First-principles data

formula, space group, system, functional, remark, result
B3 BeSe, -, "Fe_Be, 1 out of 27", HSE06, -, net spin moment of the cell 4 μB; largest spin moment on one atom 3.499 μB
rutile O2Sn, P4_2/mnm, "Mn_Sn, 1 out of 8", TM, -, net spin moment of the cell 3 μB; largest spin moment on one atom 2.750 μB
ordered GaTe0.5Se0.375S0.125, P1, "Si_Ga (site 3 of 8), 1 out of 16", rVV10, doubtful, net spin moment of the cell 0.331 μB; largest spin moment on one atom 0.035 μB
MnSb3Zr5, P6_3/mcm, "Ti_Zr (8-fold site), 1 out of 20", HSE06, doubtful, net spin moment of the cell 14.87 μB